Compound  Space group  Case  Method  Lowest optical phonon at the zone centre (negative if imaginary) [cm⁻¹]
InGa2Al2As5  I-4m2  -  DFT-PBEsol  49.34
ordered Ga0.5Al0.5P  R3m  +1.5% biaxial (0001) strain at constant perpendicular cell length  PET-OMAD-S (machine-learned potential)  89.41
FePtNi10  C2/m  -2.4% strain applied along the [010] axis  DFT-PBEsol  106.6
TiInSeS  R3m  -  DFT-PBEsol  10.38